Simulation summary

Within HSE06, Zr on Sc's site in cubic Sc2O3 [Ia-3] (site 8a at 0 0 0) is found to have a (+1/0) donor level above the valence band of 5.09 eV, a (+1/0) donor level below the conduction band of 0.62 eV, a (0/-1) acceptor level above the valence band of 5.27 eV and a (0/-1) acceptor level below the conduction band of 0.44 eV.
Fluorine substituting for selenium (F_Se) in tin hexaselenohypodiphosphate (Sn2P2Se6) [P2_1/c, monoclinic] (4e Wyckoff site, (x, y, z) = (0.1, 0.19, 0.94)) was studied in r2SCAN+rVV10 with HSE06 band edges (remark: further charges may be stable), where its (+1/-1) transition level above the valence band equals 0.85 eV and its (+1/-1) transition level below the conduction band equals 0.87 eV.
Indium substituting for zinc (In_Zn) in zinc monoxide (ZnO) [F-43m, cubic] was studied in r2SCAN with HSE06 band edges (remark: further charges may be stable), where its (+1/0) donor level above the valence band equals 2.37 eV and its (+1/0) donor level below the conduction band equals 0.03 eV. In the lab, ZnO (P63mc) shows a defect level below the conduction band of 63.2 meV (for In, donor, Zn site) and a defect level below the conduction band of 63.2 meV, or 0.0632 eV (for In, donor, In on Zn site, photoluminescence).
The (110) surface of ZrCoBi [F-43m] (ending in ZrCoBi over ZrCoBi) was studied in r²SCAN, where its displacement of surface zirconium atoms away from the middle of the slab equals -0.17 Å, its displacement of surface cobalt atoms away from the middle of the slab equals -0.21 Å and its displacement of surface bismuth atoms away from the middle of the slab equals 0.25 Å.